DFT results

At the DFT (PBEsol) level, WAs (I4_1md) shows a volume per atom of 16.0 A^3/atom.
At the DFT (PBE) level, AuAgIn6 (R-3m) (same cell size and shape as AuAgHg6) shows a density of states within about 0.2 eV of the Fermi energy of 0.445 states/eV per atom.
According to DFT (PBE), PbCdSSe (P63mc) (-1.5% uniaxial strain along [0001]) has a volume per atom of 29.4 A^3/atom.
At the DFT (PBEsol) level, LaAs (F-43m) (P = 1 GPa) shows a calculated lowest direct band-gap energy E_dir of 1.307 eV.
At the DFT (PBEsol) level, NaAsTe2 (P4/mbm) (P = 3 GPa) shows a volume per atom of 23.7 A^3/atom.
At the DFT (PBE) level, VWSe2Te2 (P3m1) (same cell size and shape as TaWSe2Te2) shows a density of states within about 0.2 eV of the Fermi energy of 0.167 states/eV per atom, a spin polarisation in the vicinity of the Fermi level of -50.57 % and a largest atomic spin magnetic moment of 1.188 Bohr magnetons.
According to r2SCAN+D3(BJ), HfSnTe3S (Pm) (+4.5% [010]/[100] shear strain) (remark: doubtful) has a density of states within about 0.2 eV of the Fermi energy of 0.191 states/eV per atom.
According to r2SCAN meta-GGA, SnTe2O6 (Pa-3) has an orientationally averaged effective hole mass (harmonic average) of 7.712 mₑ.
According to DFT-LDA, Na2PdC2 (P-3m1) (remark: doubtful) has an orientationally averaged effective hole mass (harmonic average) of 0.738 mₑ.
According to DFT (PBEsol), spinel MgSc2Se4 (Fd-3m) has an electron band mass of 0.43 mₑ.
According to DFT (PBEsol), CuPt-ordered Ga0.5Al0.5As has a volume per atom of 22.8 A^3/atom.
At the revPBE level, Pb2SSe (R-3m) shows a volume per atom of 29.6 A^3/atom.